Computed values

Formula  System  Functional  Remark  Result
gaseous WF3Cl  name: chlorotrifluorotungsten  PBE0-D3(BJ)//ωB97X-D3(BJ)  a ground state's spin is unsure  triplet energy relative to the singlet (without ZPE) 0.01 eV
gaseous Rh(N2)⁻  singlet, anion of: (dinitrogen)rhodium  ωB97X-D3(BJ)  -  vibrational wavenumber in the harmonic approximation (mode 1 out of 4, lowest first) 311 1/cm; vibrational wavenumber in the harmonic approximation (mode 2 out of 4, lowest first) 313 1/cm; vibrational wavenumber in the harmonic approximation (mode 3 out of 4, lowest first) 467 1/cm; vibrational wavenumber in the harmonic approximation (mode 4 out of 4, lowest first) 2174 1/cm
Cu(110) surface carrying 16.7 adsorbed hydrogen atoms per nm², with no termination before adsorption  surface area of 0.72 nm² per cell  r²SCAN+rVV10  a rebuilt layer, which a real surface needn't reach; this method missed its lab check on level shifts  E_vac − EF 4.59 eV; work function change relative to the unmodified surface 0.05 eV
c-In2O3  F_i, charge 0, spin 1/2, about C1 symmetry, nucleus: In with 6 O at 2.12 to 2.27 Å, 2.27 Å from the atom with the most spin  r²SCAN on HSE06 geometries  -  ¹¹⁵In nuclear quadrupole coupling constant 121 MHz; Voronoi spin population of the atom -0.004 electrons
O dangling bond (back-bonded to two Al atoms) with added H near the amorphous Al2O3/monolayer MoS2 interface  1.2 Å from interface 1 on the amorphous Al2O3 side  HISS  one site in one model; a lower structure may be missing; not checked against measurements  passivation reaction energy (negative if exothermic) exchanging atoms with H2 molecules (Fermi level at mid-gap of monolayer MoS2) -2.65 eV
reaction HONO⁺(g) → N(OH)⁺(g) + O(g)  parent molecule: nitrous acid  ωB97M-V//ωB97X-D3(BJ)  not checked against measurements  dissociation energy D_0 4.41 eV
(110)-oriented silicon in which every top surface atom carries one H atom  etch step H2O2(g) → H2O (near the surface, with no covalent bond to it) + O (on the site's own Si and its neighbour Si), with the surface's Si-Si parted (the first reaction of H2O2 near the Si-Si back bond of (*Si)(*SiH)2Si(OH)), simulation cell of 1.25 nm²  HSE06-D3(BJ)//r²SCAN+rVV10 with a ωB97M-V cluster correction  not checked against measurements  E_ads of the reactant (negative if bound) -0.34 eV; energy change on forming the product from the separated reactants -5.42 eV
amorphous SiO2 with 4.1 F atoms/nm²  C atom (in C2H4O; bonded to 3 H and C) of reacted MeCHO (inserted into a surface Si-O bond), surface coverage 0.69 nm⁻²  r²SCAN ΔSCF on r²SCAN+rVV10 geometries  not checked against measurements; one small patch, and a learned potential made the glass; the surface is metastable, as it has a lower form; other products may be lower  core-level C 1s binding-energy shift (relative to C bonded to 3 H and C in gaseous MeCHO) -0.86 eV; initial-state part of the C 1s shift (relative to C bonded to 3 H and C in gaseous MeCHO) 0.05 eV; final-state (screening) part of the C 1s shift (relative to C bonded to 3 H and C in gaseous MeCHO) -0.91 eV
Si3Ge (P-4m2) with Sb on 0.694% of the Si sites (2.5×10²⁰ cm⁻³)  ordered alloy, periodic array of neutral dopants, site beside 2 Si and 2 Ge, at the undoped r2SCAN lattice, site symmetry mm2, no spin-orbit coupling  LAK on r²SCAN geometries  not checked against measurements; another form is close in energy, and other methods may prefer it  carrier group velocity at the Fermi surface divided by that of the pristine host band, corrected for the array's zone folding 1.01; spectral weight of the unfolded band at the Fermi surface 99 %; proportion of the band's wavefunction weight on Sb sites at E = EF 1.8 %; contribution of the replaced host atom to the band at the Fermi surface before doping 0.5 %
hydroxylated α-Al2O3(0001), with 15.3 bridging OH per nm²  C atom (bonded to 2 H, C and Ga; one of 3 alike) of intact adsorbed GaEt3, coverage 0.73 per nm²  r²SCAN ΔSCF on r²SCAN+rVV10 geometries  not checked against measurements  core-level C 1s binding-energy shift (relative to C bonded to 2 H, C and Ga in gaseous GaEt3) -1.57 eV; initial-state part of the C 1s shift (relative to C bonded to 2 H, C and Ga in gaseous GaEt3) -0.71 eV; final-state (screening) part of the C 1s shift (relative to C bonded to 2 H, C and Ga in gaseous GaEt3) -0.86 eV
aqueous cleavage of the Sn-O bond of Sn(CH3)(OH)2-OSn(OH)2CH3 (a cluster model of a tin-oxo resist) by oxalic acid  +3 explicit H₂O, c(etchant) = 1 mol/L, metal first coordinates the entering group, alternative to the most favorable path found  LC-ωPBE-D3(BJ)/SMD//B3LYP-D4  this method missed its lab check; rough, as a constrained structure stands in for a saddle; the metal has fewer neighbors than in many solids, so may react far more easily than its film; the metal may hold too few waters; ωB97M-V's barriers on metals are below measured ones; forms with a further bridge, which can be much lower, were left out  activation free energy at 25 °C (largest rise from the reactants or any earlier minimum) 37.6 kJ/mol
an O vacancy with added 2 F near the interface of amorphous HfO2 on amorphous InGaZn4O7  0.9 Å into the amorphous InGaZn4O7 from interface 2  hybrid DFT (HSE06)  one site in one model; not checked against measurements  interstitial-F binding energy (positive if bound) relative to 2 separate F_i 6.1 Å into amorphous InGaZn4O7, Fermi energy at the a-InGaZn4O7 CBM 2.44 eV